MgI$_2$(0001) [P$\bar{3}$m1] deposited on Rb$_2$SnCl$_6$(111) [Fm$\bar{3}$m] / r²SCAN+rVV10 with HSE06 band edges / hole barrier from MgI$_2$ into Rb$_2$SnCl$_6$ 1.28 eV / electron barrier from Rb$_2$SnCl$_6$ into MgI$_2$ 1.64 eV
InGaSb$_2$(001) [P$\bar{4}$m2] [zincblende (100)] deposited on Sr$_2$ZnN$_2$(001) [I4/mmm] / r²SCAN+rVV10 with HSE06 band edges / hole barrier from InGaSb$_2$ into Sr$_2$ZnN$_2$ 0.84 eV / electron barrier from Sr$_2$ZnN$_2$ into InGaSb$_2$ -0.67 eV